Ga5YLa4 [#123], (101) slab, 7.2 Å thick film
functional: LDA
remark: doubtful: it includes the strain energy of another functional's geometry
E_surf: 1.20 J/m^2

CsCl-type InPd, antimony atom occupying a palladium lattice site, 1 in every 16 substituted
functional: r2SCAN
ΔE_sub: 2.98 eV

CdRbSbBr5Cl [#1]
functional: r2SCAN
compression modulus: 13 GPa

PtCo4Fe3 [#139], neutral antisite iron on the platinum sublattice, supercell of 32 atoms
functional: PBEsol
DOS within ~0.4 eV of EF: 0.815 states/eV per atom
spin polarization near the Fermi level: -51.82 %
M_tot per cell: 63.79 μ_B
maximum local spin moment: 2.847 μ_B